scandium-doped anatase TiO<sub>2</sub> (12 f.u. cell, 3 Ti → Sc, 1 additional Sc inserted interstitially), most stable configuration found, fully relaxed cell, P1 symmetry by r2SCAN+rVV10 (remark: not checked against measurements) => mean bond length of Ti 1.935 Å, effective coordination number of Ti 5.4, mean bond length of Sc 2.073 Å, effective coordination number of Sc 5.7
rutile TiO<sub>2</sub> supercell (8 formula units) with 1 Hf substituting for Ti, (001) film, 0% epitaxial strain, C2/m structure by r2SCAN+rVV10 (remark: not checked against measurements) => mean bond length of Ti 1.954 Å, shortest bond of Ti 1.880 Å, effective coordination number of Ti 5.8, largest displacement of Ti from its ideal site 0.14 Å, mean bond length of Hf 2.057 Å, shortest bond of Hf 2.049 Å
TiO<sub>2</sub> anatase, Imma-symmetry film with -0.5% equibiaxial strain in the (100) plane by r2SCAN+rVV10 (remark: not checked against measurements) => mean bond length of Ti 1.942 Å, shortest bond of Ti 1.920 Å, effective coordination number of Ti 6, largest displacement of Ti from its ideal site 0.01 Å, largest displacement of O from its ideal site 0.01 Å
rutile TiO2 with 1 Si for Ti in 8 formula units, (001) film at -2% biaxial strain, space group C2/m by r2SCAN+rVV10 (remark: not checked against measurements) => mean bond length of Ti 1.935 Å, shortest bond of Ti 1.869 Å, effective coordination number of Ti 5.9, largest displacement of Ti from its ideal site 0.15 Å, mean bond length of Si 1.799 Å, shortest bond of Si 1.781 Å